Calculated properties

[r2SCAN] tantalum trialuminide in I4/mmm, D022, uniaxial [100] tension under a fixed hydrostatic tension of 2 GPa, all other stress components relaxed, stress and strain taken as increments from the hydrostatic state (remark: past the first instability in r2SCAN): distance between the Ta-Al neighbours that the load stretches most (at 13.8% tensile strain) = 3.072 Å, distance between the Ta-Al neighbours that the load stretches most (at 15% tensile strain) = 3.095 Å, distance between the Ta-Al neighbours that the load stretches most (at 15.6% tensile strain) = 3.108 Å, distance between the Ta-Al neighbours that the load stretches most (at 16.2% tensile strain) = 3.125 Å, distance between the Ta-Al neighbours that the load stretches most (at 17.5% tensile strain) = 3.200 Å